Computed values

Crystal, Space group, Functional, Result
Li₂U₃O₇(PO₄)₂, "I4₁/amd, No. 141", DFT (r2SCAN), "electrons per atom (filled shells, O 2p) 4.7; band centre from the valence band top (filled shells, O 2p) -2.39 eV"
RbLi₂NbS₄, "I-42m, No. 121", r²SCAN+rVV10, volume 24.3 Å³ per atom